Simulation summary

PBEsol run on trigonal C2 Si1 W1 (P3m1), tantalum substitutional on tungsten (Ta(W)) (site 1 of 2), 1 in every 8 substituted finished: a-axis lattice constant = 3.093 Å, lattice parameter c = 11.10 Å, mean dopant–neighbour distance over the 4 closest atoms = 2.104 Å, volumetric strain based on volume per atom = 0.629 %
WC run on tetragonal C1 Hf1 N1 Zr1 (I-4m2) (remark: doubtful: it includes the strain energy of another functional's geometry) finished: heat of formation = -1.66 eV/atom